Computed values

BeCdSi2As4 in I-42m by the study of doping limits (r²SCAN, against HSE06's band edges) -> n-type Fermi-level limit below EC -0.04 eV, EF − EV at the p-type doping limit 0.00 eV
Cd3BeTe4 in I-42m by the study of doping limits (r²SCAN+rVV10, against HSE06's band edges) -> n-type Fermi-level limit below EC 0.30 eV, EF − EV at the p-type doping limit -0.43 eV
Ag2InGaTe4 in I-4, no. 82 by the study of doping limits (r²SCAN, against HSE06's band edges) -> n-type Fermi-level limit below EC 0.13 eV, EF − EV at the p-type doping limit -0.15 eV, lower of the two doping limits, each measured into the gap from its band edge -0.15 eV
CdZnGa4S8 in P-4, no. 81 by the study of doping limits (r²SCAN+rVV10, against HSE06's band edges) -> n-type Fermi-level limit below EC 0.64 eV, EF − EV at the p-type doping limit 1.27 eV
cubic Ca2Si by the study of doping limits (r²SCAN, against HSE06's band edges) -> n-type Fermi-level limit below EC -1.13 eV, EF − EV at the p-type doping limit 0.53 eV
Nd2W3O12 in Pbcn, no. 60 by the study of doping limits (r²SCAN, against HSE06's band edges) -> n-type Fermi-level limit below EC 1.01 eV
CdZn2O3 in Cc by the study of doping limits (r²SCAN, against HSE06's band edges) -> n-type Fermi-level limit below EC -1.98 eV, EF − EV at the p-type doping limit 0.20 eV
Y2Te3 in Fddd by the study of doping limits (r²SCAN+rVV10, against HSE06's band edges) -> n-type Fermi-level limit below EC -0.93 eV, EF − EV at the p-type doping limit 0.16 eV
Zn5Se4S in R3m by the study of doping limits (r²SCAN, against HSE06's band edges) -> n-type Fermi-level limit below EC -0.10 eV, EF − EV at the p-type doping limit -0.49 eV
Ba4Sn3O10 in Cmce, no. 64 by the study of doping limits (r²SCAN, against HSE06's band edges) -> n-type Fermi-level limit below EC 0.86 eV, EF − EV at the p-type doping limit 1.18 eV
CuZn2GaS4 in I-42m, no. 121 by the study of doping limits (r²SCAN, against HSE06's band edges) -> n-type Fermi-level limit below EC 0.84 eV, EF − EV at the p-type doping limit 0.37 eV, lower of the two doping limits, each measured into the gap from its band edge 0.37 eV
MgAl2S4 in Fd-3m by the study of doping limits (r²SCAN, against HSE06's band edges) -> n-type Fermi-level limit below EC 0.18 eV, EF − EV at the p-type doping limit 1.51 eV, larger of the n-type and p-type doping limits 1.51 eV
Cd2Zn2TeSe3 in C2, no. 5 by the study of doping limits (r²SCAN, against HSE06's band edges) -> n-type Fermi-level limit below EC -0.472 eV, EF − EV at the p-type doping limit -0.22 eV
chalcopyrite AgAlS2 in I-42d, no. 122 by the study of doping limits (r²SCAN, against HSE06's band edges) -> n-type Fermi-level limit below EC 1.14 eV, EF − EV at the p-type doping limit -0.04 eV, lower of the two doping limits, each measured into the gap from its band edge -0.04 eV
Sc3Ga5O12 in Cm, no. 8 by the study of doping limits (r²SCAN, against HSE06's band edges) -> n-type Fermi-level limit below EC -0.18 eV
ZnInON in Pca2_1, no. 29 by the study of doping limits (r²SCAN, against HSE06's band edges) -> n-type Fermi-level limit below EC -1.09 eV, EF − EV at the p-type doping limit 1.41 eV, lower of the two doping limits, each measured into the gap from its band edge -1.09 eV